Simulation summary

## second transition state in the aqueous cleavage of the In-O bond of InF2(H2O)-OIn(OH)2(H2O) (a cluster model of In2O3) by H2O2 (keeping its O-O bond), 3 further explicit waters, etchant at 1 mol/L, a path on which the metal first binds the new group; at this point: H transfer
B3LYP-D4/C-PCM results
In–O(leaving group) distance: 2.162 Å
imaginary frequency magnitude: 385 cm^-1

## bare Ru(0001), band of the C-O stretch of CO bonded to W (the lower in wavenumber of 2 such; 2 modes per cell) at the reacting site before the step W(CO)5* → W(CO)4* + CO* (earlier: W(CO)6 dissociates at its bond to CO), 1.0 nm² cell
DFT (PBEsol) results
remark: not checked against measurements
integrated IR absorption intensity per cell, polarised along the surface normal: 9.2 km/mol

## rhombohedral Bi2Se3 (space group R-3m), Y on Bi's site, with the pure elements as reservoirs
rev-vdW-DF2 with HSE06 band edges results
remark: not checked against measurements
midgap formation energy: -3.72 eV
stable charge state q at midgap E_F: 0.00 e

## cubic Ir (iridium) (space group Fm-3m, no. 225), Mn_Ir + H_i defect complex, 108-site supercell, pair separation 1.76 Å, 3 common host neighbors, H coordinated by 3 Ir
r2SCAN meta-GGA results
remark: not checked against measurements
E_b (positive if bound): 0.116 eV

## 3C-SiC (F-43m) with Be on 3.12% of the Si sites (1.5×10²¹ cm⁻³), periodic array of neutral dopants, at the undoped r2SCAN lattice, site symmetry 3m, no spin-orbit coupling
HSE06 on r²SCAN geometries results
remark: not checked against measurements; another form is close in energy, and other methods may prefer it; unreliable, as the coarse k-mesh may polarize the carriers falsely; its carriers are neither clearly free nor bound
magnetic moment per dopant atom: 2 Bohr magnetons
local magnetic moment of Be: 0.07 Bohr magnetons
magnetic moment on the atoms neighboring Be: 0.63 Bohr magnetons

## amorphous In-Ga-Zn oxide (In:Ga:Zn = 1:1:4), Zn atom (bonded to 4 O; 3.69 Å from the defect) at interstitial H (charge -1; as a hydroxyl; nearest metals Zn at 2.3 Å, Zn at 2.5 Å, Zn at 2.5 Å, Zn at 2.6 Å and Zn at 2.9 Å)
LAK on r²SCAN geometries results
remark: such values missed their lab check; a learned potential made the glass; metals trap two of the electrons, and in HSE06 such forms are almost never as stable as charge +1; includes a lasting rearrangement of the glass
QCC C_Q for Zn-67: 8.1 MHz

## alpha-alumina (space group R-3c, no. 167), C_Al, net magnetization 1 μB (q = 0), 0 μB (q = -1)
HISS results
remark: it has rearranged away from the named sites; such values missed their lab check
E(q = 0, R_eq of q = -1) − E(q = 0, R_eq of q = 0): 2.96 eV
Huang–Rhys factor S for relaxation in charge state 0 from the geometry of charge state -1: 52
effective phonon energy at charge 0, 0/-1 configuration coordinate: 53 meV
E(q = -1, R_eq of q = 0) − E(q = -1, R_eq of q = -1): 2.79 eV
Huang–Rhys factor S for relaxation in charge state -1 from the geometry of charge state 0: 37
effective phonon energy at charge -1, 0/-1 configuration coordinate: 71 meV

## amorphous Al2O3 on amorphous InGa3Zn2O8, O atom (bonded to 3 Al at 1.77 to 1.85 Å; 3.2 Å from the defect's centre; 3.5 Å into the amorphous Al2O3 from the interface) at an O vacancy (charge +2; 1.2 Å into the amorphous Al2O3 from the interface) in a stack
HSE06 ΔSCF results
remark: atoms' shifts narrowly missed their lab check; one small model of the interface; includes a wider rearrangement of the stack; atoms move off their sites
O 1s binding energy shift relative to the average inside the defect-free amorphous Al2O3: 0.82 eV

## non-crystalline In-Zn oxide of metal composition In:Zn = 1:5, O atom (neighbours Zn at 1.95 Å (which has 4 O), Zn at 1.96 Å (4 O), Zn at 2.17 Å (5 O), In at 2.18 Å (6 O); 3.18 Å from the defect) at an O vacancy holding one H (charge +1; as H on metal; the missing O was bonded to 4 Zn; nearest metals Zn at 1.9 Å, Zn at 2.0 Å, Zn at 2.1 Å, Zn at 3.1 Å and Zn at 3.1 Å)
r2SCAN meta-GGA results
remark: not checked against measurements; a learned potential made the glass; without the cell's charged background, about 0.2 eV higher per unit of positive charge; with the core hole its sign may differ
initial-state O 1s core-level binding energy shift relative to the O average in the defect-free film: -0.57 eV
initial-state O 1s core-level shift (CLS) from the same atom's binding energy in the pristine structure: -0.47 eV

## cubic scandium oxide, H_i, net magnetization 0 μB (q = +1), 1 μB (q = 0)
DD-r²SCAN results
remark: one charge is never the lowest (negative U); one vibration describes it poorly; such values missed their lab check
Huang–Rhys factor S for relaxation in charge state +1 from the geometry of charge state 0: 54
effective phonon energy at charge +1, +1/0 configuration coordinate: 99 meV
effective phonon energy at charge 0, +1/0 configuration coordinate: 69 meV

## Si2N2O (space group Cmc21), Al on Si's site next to O on N's site, in its lowest form at each charge
DD-r²SCAN results
remark: not checked against measurements
ΔV_rel (q = +1, E_F = E_V): 1.1 Å3
relaxation volume in charge state +1 with the Fermi level at the conduction band minimum: 11.2 Å3

## aqueous reduction half-cell reaction [GeF(OH)3(H2O)] + 2 e⁻ ⇌ [GeOF(OH)]²⁻ + 2 H2O
ωB97M-V/C-PCM//B3LYP-D4 with no outer waters and a literature proton hydration energy results
remark: the same calculation in ωB97M-V/SMD missed its lab check
standard-state reduction potential referenced to SHE: -1.26 V

## bare, unpassivated (100) TiN, Ni atom (in C5H5Ni; bonded to 5 C, and to N of the surface) of reacted NiCp2 (split into C5H5Ni (on N) and C5H5 (on Ti)), coverage 0.86 × 10¹⁴ cm⁻²
r²SCAN on r²SCAN+rVV10 geometries results
remark: other products may be lower
net Bader charge of the nickel atom in the ground state: 0.20 e
Bader charge of Ni with the core hole (hole charge included): 0.41 e
extra electrons in the adsorbate's Bader volumes with the core hole relative to the ground state (overestimate of charge transfer): 0.83

## free-standing (101) slab of tetragonal (P42/nmc) HfO2 with 6 cation layers, indexed on a 3.6 × 3.6 × 5.2 Å cell, with 2 H2O taken up on each face, doped with 1 Si for Hf per 45 Å² cell, dopants in the middle layers
r²SCAN+rVV10 results
remark: not checked against measurements; sensitive to the arrangement of H; its sign can depend on which middle layer the dopants took
ΔE_vac(doped) − ΔE_vac(undoped), both taken as the originally higher-E_vac face minus the originally lower one: -0.16 eV

## Dy$_2$O$_3$ (space group Ia$\bar{3}$, no. 206), Ir incorporated on the Dy sublattice, 8a site, CN = 6 (O), d$_{avg}$ = 2.28 Å
r2SCAN meta-GGA results
remark: this charge state isn't settled
d_NN(Ir–O) at q = -4: 2.06 Å
Ir dopant offset from the lattice site at q = -4: 1.41 Å

## hexagonal Al3Ir (space group P6_3/mmc, no. 194), freestanding (11-20) thin film (t = 0.85 nm), 4-layer slab at 300 K, current in the [1-100] direction
PBEsol + non-self-consistent spin-orbit coupling on rescaled r²SCAN geometries results
remark: not checked against measurements
conductance per unit width in the ballistic limit: 4.56 G₀/nm
ballistic conductance normalised to cross-sectional area: 0.414 ×10¹⁵ S/m²
ballistic conductance per area normalized to the bulk value: 1.59
conductivity ratio σ/σ_bulk assuming equal, constant relaxation times: 1.45

## amorphous In-Ga-Zn oxide (In:Ga:Zn = 3:1:2), Zn atom (bonded to 4 O; 2.48 Å from the defect) at two interstitial H from a split H2 (charge 0; as one H on metal and a hydroxyl; the metals nearest to either H are Zn at 1.6 Å, Zn at 1.9 Å, Ga at 2.3 Å, Zn at 2.5 Å and In at 2.7 Å)
LAK on r²SCAN geometries results
remark: such values missed their lab check; a learned potential made the glass; includes a lasting rearrangement of the glass; the sign means little, as η is near 1
QCC C_Q for Zn-67: -25.8 MHz

## amorphous Ga-Zn oxide (Ga:Zn = 1:2), O atom (bonded to 2 Ga and 1 Zn; to 2 Ga and 2 Zn without the defect; 2.97 Å from the defect) at an O vacancy (charge 0; the missing O was bonded to 3 Ga and 1 Zn; nearest metals Ga at 1.6 Å, Ga at 1.7 Å, Ga at 2.1 Å, Zn at 2.4 Å and Ga at 3.1 Å)
r2SCAN meta-GGA results
remark: such values missed their lab check; a learned potential made the glass
nuclear quadrupole coupling constant C_Q of ¹⁷O: 5.00 MHz
η (EFG): 0.23

## clean (111) surface of copper, Cl atom (bonded to 3 Cu of the surface) of the adsorbed product of the step BCl3 → BCl2* + Cl*, coverage 1.14 × 10¹⁴ cm⁻²
PBEsol ΔSCF on r²SCAN+rVV10 geometries results
remark: not checked against measurements; the product may have lower forms
BE(Cl 2p3/2) + Φ(adsorbate-free surface) − BE(Cl 2p3/2, Cl bonded to B in BCl3 gas): -3.51 eV

## a shorted capacitor of polar (Pca21) Hf0.5Zr0.5O2 (111) between Rh(111) electrodes, 6 cation planes thick, ordered alloy, fcc Rh strained to fit the film, abrupt single-domain model, polarization counted from cubic fluorite, with 1 O added for each outermost cation at its top interface
PBEsol on r²SCAN+rVV10 geometries results
remark: not checked against measurements; such voltages were far off in lab checks, mostly with the wrong sign
(φ_n^top − φ_n^bottom)/e at zero displacement field: 0.57 V

## gaseous ScH(NMe2)2⁻, doublet, anion of: bis(dimethylamido)hydridoscandium
ωB97X-D3(BJ) results
stockholder (Hirshfeld) charge on Sc: 0.05 e
Hirshfeld partial charge on the terminal hydrogen bound to the central scandium: -0.29 e
Hirshfeld charge on each NMe2 ligand: -0.38 e
Hirshfeld atomic spin population of scandium: 0.90
net Hirshfeld spin population at the lone H ligand of the central Sc: 0.01
Hirshfeld spin population summed over the atoms of each NMe2 ligand: 0.05

## Si0.5Ge0.5(100)-(2×1), with one H on each dimer atom, C atom (in C2H2; bonded to H and C, and to Si of the surface) of reacted C2H2 (inserted into a surface Ge-Si bond), coverage 0.82 per nm²
r²SCAN on r²SCAN+rVV10 geometries results
remark: one random arrangement of the alloy; other products may be lower
net Bader charge of the carbon atom in the ground state: -0.74 e

## perovskite BaTiO3 with 1 Ta for Ti and 1 N for O in 8 formula units, lowest arrangement found, stress-free, space group Cm, pseudocubic axes a ≤ b ≤ c
r²SCAN+rVV10 results
remark: not checked against measurements
a: 4.007 Å
unit cell parameter b: 4.007 Å
unit-cell dimension c: 4.050 Å
V/f.u.: 65.01 Å3
average inter-octahedral bond angle at the shared anions: 172.5 degrees
largest cell-angle deviation Δθ_max from 90°: 0.1 degrees

## Si-doped antipolar orthorhombic Pbca Hf0.75Zr0.25O2 with 3.12% of the cation sites occupied by Si, zero pressure, one Hf23Zr8SiO64 SQS
r2SCAN meta-GGA results
remark: not checked against measurements
relative energy (polar Pca2_1 phase = 0): -1.1 meV per formula unit

## single Ir adatom at an A step (with a square microfacet) of fcc Co(111)
RPBE results
total-energy difference, adatom at the base of the step minus adatom on the terrace: -0.907 eV

## interstitial H near the interface of amorphous Al2O3 on bixbyite In2O3(001), 2.3 Å into the bixbyite In2O3 from interface 1, bonded to 1 O at charge +1, bonded to 2 In at charge -1
HISS results
remark: one site in one model; one charge is only metastable; the same calculation in HSE06 missed its lab check
charge-transition level (+1/0) above the valence band edge of bixbyite In2O3: 6.12 eV

## Al2SbAs (space group P-4m2), K on Al's site, an ordered alloy
DD-RSH-CAM results
remark: spin-orbit coupling matters here, and is left out
ε(-1/-2) − E_v: 0.94 eV
E_c − ε(-1/-2): 0.48 eV

## monoclinic YAl3N4 (space group Cm, no. 8), substitutional vanadium impurity at the Y site, alloy with an ordered atomic arrangement
r2SCAN meta-GGA results
number of unpaired electrons in the +2 charge state: 0.0
number of unpaired electrons in the +1 charge state: 1
number of unpaired electrons in the 0 charge state: 2
local magnetic moment on the V atom in charge state +1, within its PAW sphere: 0.97 Bohr magnetons
local magnetic moment on the V atom in charge state 0, within its PAW sphere: 1.75 Bohr magnetons

## rutile tin dioxide (space group P4_2/mnm, no. 136), Cr_Sn, net magnetization 2 μB (q = 0), 3 μB (q = -1)
DD-r²SCAN results
remark: such barriers missed their lab check, and real ones can be far lower
classical barrier to electron trapping by the defect in charge state 0, from configuration-coordinate curves: 0.42 eV
Marcus activation energy for electron capture by the defect in charge state 0: 0.45 eV
E_b (Marcus), hole capture, q = -1: 0.24 eV

## Mo_Co at the Si-terminated CoSi2(111)/N-terminated WC-type TaN(0001) coincidence interface, A = 0.86 nm² per solute, coincidence lattice of 7:12 surface meshes, azimuthal rotation 10.9°, TaN strained by -2.2% and -2.2%
DFT (PBEsol) results
remark: the same calculation in r2SCAN missed its lab check; an idealized interface, with no sites tried inside the TaN; a lower structure may exist; the clean interface may be only metastable; the conductor would break within itself first; the fracture surfaces are metastable
free-surface minus interface segregation energy per solute atom (Rice-Wang, negative = embrittling), with the solute on the CoSi2 fracture surface: 1.56 eV

## Si2Cl6/hydroxylated wz-ZnO(0001) with a bridging OH coverage of 5.6 nm⁻², coverage 0.92 per nm², reacted: split into Si2Cl5 (on O) and Cl (on Zn), 1 Si-Cl bond opened
r²SCAN+rVV10 results
remark: not checked against measurements; the slab has an unscreened polarization field; other products may be lower
energy of reactive adsorption from the gas phase, negative for exothermic adsorption: -3.77 eV

## slab of GaN with Si3N4-covered polar faces, Ga atom (bonded to 1 H at 1.80 Å and 4 N at 1.98 to 2.03 Å; bonded to the added H; 4.0 Å into the GaN from the interface at the N face (000-1) of GaN) at interstitial H (charge -1; 4.7 Å into the GaN from the interface at the N face (000-1) of GaN) in a stack
HSE06 hybrid DFT results
remark: one small model of the interface
ground-state intrinsic atomic orbital (IAO) charge on the gallium atom: 0.81 e